In the lab, unstrained FeLaO3 (orthorhombic perovskite, Pnma) shows a saturation moment per atom of 0.0088 μB (single crystal, in a saturating field, weak ferromagnetic moment of canted antiferromagnet, bulk). r2SCAN gives FeLaO$_3$ in Imma, orthorhombic ((001) in-plane biaxial strain of +0.8%) a magnetic moment of 0.99 μB per atom. r2SCAN gives Hg$_4$SnZnS$_2$Se$_4$ in Cm, monoclinic a hole mass (harmonic mean over directions) of 0.718 m_e.